Computed values

| crystal | system | method | remark | stable charge state across the GaN band gap [e] |
|---|---|---|---|---|
| nitrogen vacancy with an added oxygen atom near the interface of Si$_3$N$_4$ deposited on the polar faces of GaN | at a depth of 6.0 Å in GaN, measured from interface 2 between its N face (000$\bar{1}$) and Si$_3$N$_4$ | HISS | one site in one model; shallow levels aren't counted | 1 |